Computed values

GaNi₅P (space group #123), biaxial ε∥ = +2%, (100) plane by r2SCAN+SOC => DOS near EF (about ±0.2 eV) 0.186 states/eV per atom, total energy per atom referenced to zero strain 8.236 meV per atom, average in-plane normal stress (+ tensile, − compressive) 5.574 GPa
RhCoNi2Al4 (space group Amm2) by DFT (PBEsol) => DOS near EF (about ±0.2 eV) 0.511 states/eV per atom, spin polarization near the Fermi level -0.33 %, highest spin magnetic moment among all atomic sites 0.282 μB
Hf₂PtSbTi₄ (space group #6) by AM05 => DOS near EF (about ±0.2 eV) 0.960 states/eV per atom
NbNi₂Si₂ (space group #139) by r2SCAN meta-GGA => DOS near EF (about ±0.2 eV) 0.536 states/eV per atom